CdZn4S2Te3 (#160) (-1.6% (10-10) biaxial strain) was studied in Stillinger-Weber (force field), where its E(ε) − E(0) equals 5.399 meV atom⁻¹ and its average in-plane stress (tensile positive) equals -2.143 GPa.

AlBP2 (#31) (+2.4% axial strain in the [001] direction) was studied in MACE-MPA-0 (machine-learned potential), where its E(ε) − E(0) equals 3.474 meV atom⁻¹ and its longitudinal stress in uniaxial tension (+) or compression (−) equals 2.925 GPa.

Within DFT (r2SCAN), Zn4InGaO7 (#194) (+1% axial strain in the [1-100] direction) is found to have an E(ε) − E(0) of 0.543 meV atom⁻¹ and a longitudinal stress in uniaxial tension (+) or compression (−) of 1.490 GPa.

Within PET-MAD-S 1.6 (machine-learned potential), Cu4Zr2Se3S3 (#8) (biaxially strained by -4.5% in the (001) plane, cell otherwise fixed) is found to have an E(ε) − E(0) of 42.40 meV atom⁻¹ and an average in-plane stress (tensile positive) of -8.225 GPa.

Zr3SeS5 (#146) (-1% (0001) biaxial strain) was studied in r2SCAN+D3(BJ), where its E(ε) − E(0) equals 2.377 meV atom⁻¹ and its average in-plane stress (tensile positive) equals -1.666 GPa.

Within vdW-DF-C09, 2H-SnS2 (sheared by +3% between the [11-20] and [1-100] axes) is found to have an E(ε) − E(0) of 2.900 meV atom⁻¹ and a shear stress of 1.370 GPa.

Y2O2Se (#164) (biaxially strained by +3.6% in the (0001) plane, cell otherwise fixed) was studied in DFT (LDA), where its E(ε) − E(0) equals 36.09 meV atom⁻¹ and its average in-plane stress (tensile positive) equals 9.036 GPa.

Within vdW-DF-cx, RbAuC2 (#123) (-4.5% axial strain in the [001] direction) is found to have an E(ε) − E(0) of 75.67 meV atom⁻¹ and a longitudinal stress in uniaxial tension (+) or compression (−) of -22.70 GPa.

Within HISS, PbCdSn2Se4 (#10) (+0.75% axial strain in the [100] direction) is found to have an E(ε) − E(0) of 0.264 meV atom⁻¹ and a longitudinal stress in uniaxial tension (+) or compression (−) of 0.428 GPa.

RbK2ScCl6 (#148) (+1.5% strain along [11-20], no Poisson relaxation) was studied in DFT (PBEsol), where its E(ε) − E(0) equals 0.635 meV atom⁻¹ and its longitudinal stress in uniaxial tension (+) or compression (−) equals 0.426 GPa.

Al3N2P (#44) (-0.8% (001) biaxial strain) was studied in DFT (PBEsol), where its E(ε) − E(0) equals 0.992 meV atom⁻¹ and its average in-plane stress (tensile positive) equals -1.462 GPa.

Within PET-OMAD-S+D3(BJ) (machine-learned potential), Hg2Cd2Se3Te (#6) (-0.75% (100) biaxial strain) is found to have an E(ε) − E(0) of 0.820 meV atom⁻¹ and an average in-plane stress (tensile positive) of -0.597 GPa.

Within PET-OMAD-S (machine-learned potential), chalcopyrite ZnGeSb2 (I-42d) (+1.5% biaxial strain in the (001) plane) is found to have an E(ε) − E(0) of 2.782 meV atom⁻¹ and an average in-plane stress (tensile positive) of 1.056 GPa.

Within rigid-ion Morse (force field), Ruddlesden-Popper Ba2SnO4 (I4/mmm) (+1.5% uniaxial strain along [100]) is found to have an E(ε) − E(0) of 1.739 meV atom⁻¹ and a longitudinal stress in uniaxial tension (+) or compression (−) of 2.233 GPa.

B3N2P (#44) (+1.2% (100) biaxial strain) was studied in BLYP, where its E(ε) − E(0) equals 4.722 meV atom⁻¹ and its average in-plane stress (tensile positive) equals 7.562 GPa.

Within MACE-MPA-0+D3(BJ) (machine-learned potential), MgZnHfTiN4 (P2/m) (+2.4% biaxial strain in the (001) plane) is found to have an E(ε) − E(0) of 15.98 meV atom⁻¹ and an average in-plane stress (tensile positive) of 9.819 GPa.